Simulation summary

compound & system & method & remark & Bader charge of Mo (ground state) [e] & Bader charge of Mo (with the core hole, counting its charge) [e] & adsorbate's gain of Bader electrons with the core hole (which overstates the charge transfer) \\
\hline
uncovered (110) face of molybdenum & Mo atom (in C10H24MoN3; bonded to 3 N, and to 2 Mo of the surface) of reacted Mo(NtBu)2(NMe2)2 (split into C10H24MoN3 (on Mo) and C2H6N (on Mo)), coverage 0.65 × 10¹⁴ cm⁻² & r²SCAN on r²SCAN+rVV10 geometries & other products may be lower & 1.20 & 0.80 & 1.15 \\